Ti3TaW4 (100) (space group Cmm2, #35), 6.3 Å slab / DFT (PBEsol) / calculated band gap: 0.00 eV